DFT results

HISS gives an O vacancy with added H near the interface of SiO2 on the polar faces of 4H-SiC (depth 0.9 Å in a-SiO2 from interface 1, on Si-face 4H-SiC (0001)) (remark: one site in one model; shallow levels aren't counted; the passivant doesn't stay bonded at the defect) a trap charge state in equilibrium with EF at Ev of 4H-SiC of 1 e and a thermodynamically stable charge state with the Fermi level at the 4H-SiC CBM of -1 e.